{"formula": "ZrC", "sg": "R3m", "case": "(11-20) surface, 9.9 Å film", "measured": "ZrC (Fm-3m): mean surface energy 0.9 J/m²", "xc": "PET-MAD-S 1.6 (machine-learned potential)", "surface formation energy [J/m²]": 2.4}
{"formula": "beta-Mn2V2O7", "sg": "C2/m", "case": "(010) surface, 12.8 Å film", "xc": "MACE-MPA-0 (machine-learned potential)", "surface formation energy [J/m²]": 0.7}
{"formula": "B27 titanium monosilicide", "case": "(001) slab, 7.4 Å film", "xc": "rev-vdW-DF2", "remark": "doubtful: it includes the strain energy of another functional's geometry", "surface formation energy [J/m²]": 2.7}
{"formula": "orthorhombic AuAl", "sg": "Pnma", "case": "(001) slab, 6.3 Å film", "xc": "DFT-LDA", "remark": "doubtful: it includes the strain energy of another functional's geometry", "surface formation energy [J/m²]": 1.4}
{"formula": "monoclinic W6C5", "sg": "C2/m", "case": "(110) slab, 4.4 Å film", "xc": "GGA-PBEsol", "surface formation energy [J/m²]": 2.7}
{"formula": "orthorhombic titanium orthosilicate", "sg": "Cmmm", "case": "(010) slab, 15.6 Å film", "xc": "DFT-LDA", "surface formation energy [J/m²]": 1.4}
{"formula": "tetragonal ordered Sn0.5Ge0.5Sb", "sg": "I-42d", "case": "(110) slab, 5.7 Å film", "xc": "r2SCAN meta-GGA", "remark": "doubtful: it includes the strain energy of another functional's geometry", "surface formation energy [J/m²]": 0.1}
{"formula": "wolframite-type ScTaO4", "sg": "P2/c", "case": "(010) surface, 17.0 Å film", "xc": "GGA-PBEsol", "surface formation energy [J/m²]": 0.9}
{"formula": "rhombohedral TaSiC2", "sg": "R3m", "case": "(11-20) slab, 9.6 Å film", "xc": "GGA-PBE", "surface formation energy [J/m²]": 1.8}
{"formula": "orthorhombic VPtNi", "sg": "Imm2", "case": "(110) slab, 6.5 Å film", "xc": "GGA-PBE", "surface formation energy [J/m²]": 2.0}
{"formula": "B2 IrAl", "sg": "Pm-3m", "case": "(110) slab, 10.6 Å film", "xc": "GGA-PBEsol", "surface formation energy [J/m²]": 2.1}
{"formula": "orthorhombic tin(II) sulfide", "sg": "Pnma", "case": "(010) slab, 4.0 Å film", "xc": "rVV10", "remark": "doubtful: it includes the strain energy of another functional's geometry", "surface formation energy [J/m²]": 0.4}
{"formula": "monoclinic CoNiAl2", "sg": "P2_1", "case": "(001) slab, 4.6 Å film", "xc": "MACE-MPA-0 (machine-learned potential)", "surface formation energy [J/m²]": 1.9}
{"formula": "Al2PAs", "sg": "P3m1", "case": "(11-20) surface, 7.8 Å film", "xc": "DFT-LDA", "surface formation energy [J/m²]": 0.9}
{"formula": "TaWN2", "sg": "P-6m2", "case": "(11-20) surface, 4.4 Å film", "xc": "GGA-PBEsol", "remark": "doubtful: it includes the strain energy of another functional's geometry", "surface formation energy [J/m²]": 2.8}
{"formula": "monoclinic aluminium tantalate", "sg": "C2/m", "case": "(100) slab, 11.6 Å film", "xc": "SevenNet-0 (machine-learned potential)", "surface formation energy [J/m²]": 1.3}